| Compound | Space group | Functional | Remark | Result |
|---|---|---|---|---|
| YTaO<sub>4</sub> | P2<sub>1</sub>/c | MACE-MPA-0+D3(BJ) (machine-learned potential) | - | lowest ω<sub>opt</sub>(Γ) (< 0 if imaginary) 53.11 1/cm |
| ZrPtS<sub>2</sub>Se<sub>2</sub> | Pm | PBE+D3(BJ) | - | lowest ω<sub>opt</sub>(Γ) (< 0 if imaginary) 90.06 1/cm |
| TiMoAl<sub>6</sub> | C2/m | EAM (force field) | doubtful: it relaxed to a cell whose proportions differ from the given one's by over 8% | lowest ω<sub>opt</sub>(Γ) (< 0 if imaginary) 76.01 1/cm |
| Ni<sub>2</sub>CuSn | Cmcm | MACE-MPA-0 (machine-learned potential) | - | lowest ω<sub>opt</sub>(Γ) (< 0 if imaginary) 85.07 1/cm |
| InGaSeTe | P3m1 | PBE+D3(BJ) | - | lowest ω<sub>opt</sub>(Γ) (< 0 if imaginary) 19.80 1/cm |
| YBi<sub>2</sub>SbS<sub>6</sub> | Cm | PET-OMAD-S+D3(BJ) (machine-learned potential) | - | lowest ω<sub>opt</sub>(Γ) (< 0 if imaginary) 50.64 1/cm |
| ordered HgS<sub>0.5</sub>Se<sub>0.5</sub> | P6<sub>3</sub>mc | Stillinger-Weber (force field) | - | lowest ω<sub>opt</sub>(Γ) (< 0 if imaginary) 32.80 1/cm |
| Hf6C5 | C2/m | GGA-PBE | - | lowest ω<sub>opt</sub>(Γ) (< 0 if imaginary) 131.7 1/cm |
| PdNi3 | Pmmm | GGA-PBEsol | - | lowest ω<sub>opt</sub>(Γ) (< 0 if imaginary) 125.7 1/cm |
| In3Ga2P3As2 | R3m | GGA-PBEsol | - | lowest ω<sub>opt</sub>(Γ) (< 0 if imaginary) 35.86 1/cm |
| TiVSi<sub>4</sub> | Amm2 | PET-OMat-S (machine-learned potential) | - | lowest ω<sub>opt</sub>(Γ) (< 0 if imaginary) 174.5 1/cm |
| ScTaO4 | I-4m2 | GGA-PBEsol | - | lowest ω<sub>opt</sub>(Γ) (< 0 if imaginary) 108.9 1/cm; mean clamped-ion dielectric constant 4.803; direction-averaged n(0) 2.192; signed birefringence (n<sub>ε</sub> − n<sub>ω</sub>) -0.086 |
| NbVN<sub>2</sub> | P3m1 | GGA-PBE | - | lowest ω<sub>opt</sub>(Γ) (< 0 if imaginary) 120.4 1/cm |
| Hf<sub>3</sub>S<sub>4</sub>Se<sub>2</sub> | Cm | MACE-MPA-0+D3(BJ) (machine-learned potential) | - | lowest ω<sub>opt</sub>(Γ) (< 0 if imaginary) 47.00 1/cm |
| Na2ZnSnO4 | C2/m | SevenNet-0 (machine-learned potential) | - | lowest ω<sub>opt</sub>(Γ) (< 0 if imaginary) 128.8 1/cm |
| ordered Zr<sub>0.5</sub>Ti<sub>0.5</sub>Sn | Pmn2<sub>1</sub> | GGA-PBEsol | - | lowest ω<sub>opt</sub>(Γ) (< 0 if imaginary) 68.42 1/cm |
| ZrTi2N3 | Immm | GGA-PBE | - | lowest ω<sub>opt</sub>(Γ) (< 0 if imaginary) 180.9 1/cm |
| ordered LiCl<sub>0.6</sub>Br<sub>0.4</sub> | R-3m | LDA | - | lowest ω<sub>opt</sub>(Γ) (< 0 if imaginary) 51.74 1/cm |
| ordered In<sub>0.4</sub>Al<sub>0.6</sub>P<sub>0.2</sub>As<sub>0.8</sub> | Imm2 | GGA-PBEsol | - | lowest ω<sub>opt</sub>(Γ) (< 0 if imaginary) 47.59 1/cm |
| CoNiGeSi | Pmc21 | PET-OMat-S (machine-learned potential) | - | lowest ω<sub>opt</sub>(Γ) (< 0 if imaginary) 126.6 1/cm |
| ordered HfSi<sub>0.5</sub>Sn<sub>0.5</sub> | P2<sub>1</sub>/m | GGA-PBEsol | - | lowest ω<sub>opt</sub>(Γ) (< 0 if imaginary) 83.40 1/cm |
| GeBiSbSe<sub>4</sub> | R3m | LDA | - | lowest ω<sub>opt</sub>(Γ) (< 0 if imaginary) 43.00 1/cm |
| TiNbCN | P4/mmm | GGA-PBEsol | - | lowest ω<sub>opt</sub>(Γ) (< 0 if imaginary) 236.6 1/cm |
| ScInO<sub>3</sub> | R3c | GGA-PBEsol | - | lowest ω<sub>opt</sub>(Γ) (< 0 if imaginary) 139.7 1/cm; mean clamped-ion dielectric constant 4.781; direction-averaged n(0) 2.187; signed birefringence (n<sub>ε</sub> − n<sub>ω</sub>) -0.069 |
| ordered Ba<sub>0.2</sub>Sr<sub>0.8</sub>O | Immm | MACE-MPA-0+D3(BJ) (machine-learned potential) | - | lowest ω<sub>opt</sub>(Γ) (< 0 if imaginary) 68.10 1/cm |
| InGaNAs | P3m1 | GGA-PBEsol | - | lowest ω<sub>opt</sub>(Γ) (< 0 if imaginary) 40.37 1/cm |
| Nb<sub>4</sub>CNS<sub>2</sub> | P-3m1 | MACE-MPA-0 (machine-learned potential) | - | lowest ω<sub>opt</sub>(Γ) (< 0 if imaginary) 78.94 1/cm |
| MgHg3ZnTe5 | Imm2 | PET-OMat-S (machine-learned potential) | - | lowest ω<sub>opt</sub>(Γ) (< 0 if imaginary) 21.41 1/cm |
| ordered PbS<sub>0.8</sub>Se<sub>0.2</sub> | C2/m | MACE-MPA-0 (machine-learned potential) | - | lowest ω<sub>opt</sub>(Γ) (< 0 if imaginary) 19.55 1/cm |
| In4AlSb5 | Cm | GGA-PBEsol | - | lowest ω<sub>opt</sub>(Γ) (< 0 if imaginary) 36.45 1/cm |
| Cu<sub>2</sub>CdTiS<sub>4</sub> | I-42m | PET-OMat-S (machine-learned potential) | - | lowest ω<sub>opt</sub>(Γ) (< 0 if imaginary) 61.40 1/cm |
| Pt<sub>3</sub>Se<sub>4</sub>Te<sub>2</sub> | C2/m | PET-OMAD-S (machine-learned potential) | doubtful: it relaxed to a cell whose proportions differ from the given one's by over 8% | lowest ω<sub>opt</sub>(Γ) (< 0 if imaginary) 58.30 1/cm |